Computed values

monoclinic La6Si2SbTe3 (C2/m) / r2SCAN+rVV10 / permittivity at 633 nm (ε1): 7.5 / permittivity at 633 nm (ε2): 7.0